Computed values

Compound & Symmetry & System & Method & Remark & Result \\
\hline
Ag2AuSn & P3m1 & at 8 GPa & DFT-r2SCAN & - & average DOS within approximately ±0.4 eV of the Fermi level 0.288 states/eV per atom \\
Cu$_{3}$Se$_{2}$Te & P3m1, No. 156 & -1% (0001) biaxial strain & RPBE & - & average DOS within approximately ±0.4 eV of the Fermi level 0.356 states/eV per atom \\
Td-WTe$_{2}$ & - & - & DFT (LDA) & - & average DOS within approximately ±0.4 eV of the Fermi level 0.280 states/eV per atom \\
Ta$_{5}$N$_{6}$ & P6$_{3}$/mcm, No. 193 & - & PW91 & doubtful & average DOS within approximately ±0.4 eV of the Fermi level 0.277 states/eV per atom \\
Ni$_{3}$SSe$_{2}$ & Cmcm, No. 63 & - & DFT-PBEsol & - & average DOS within approximately ±0.4 eV of the Fermi level 1.040 states/eV per atom \\
Ni$_{3}$C & Pnma, No. 62 & - & DFT-PBE & - & average DOS within approximately ±0.4 eV of the Fermi level 0.593 states/eV per atom \\
InLiO & P4/mmm, No. 123 & - & PW91 & doubtful & average DOS within approximately ±0.4 eV of the Fermi level 0.181 states/eV per atom \\
B$_{6}$N$_{3}$AsP$_{2}$ & Cm, No. 8 & +2% (001) biaxial strain & DFT (LDA) & - & average DOS within approximately ±0.4 eV of the Fermi level 0.031 states/eV per atom \\
ZrHfMo$_{4}$N$_{6}$ & P-3m1, No. 164 & -1% uniaxial strain parallel to [0001] & DFT-PBEsol & - & average DOS within approximately ±0.4 eV of the Fermi level 0.346 states/eV per atom; energy relative to the unstrained structure 2.176 meV per atom; σ$_{uniaxial}$ (tensile > 0) -6.560 GPa \\
Ti$_{8}$CN$_{3}$ & P2/m, No. 10 & - & LAK & - & average DOS within approximately ±0.4 eV of the Fermi level 0.468 states/eV per atom \\
Pt$_{2}$Ru$_{2}$GeSi & R3m, No. 160 & - & r2SCAN+rVV10 & - & average DOS within approximately ±0.4 eV of the Fermi level 0.686 states/eV per atom \\
FePdOSe & Pm & - & DFT-r2SCAN & - & average DOS within approximately ±0.4 eV of the Fermi level 0.659 states/eV per atom \\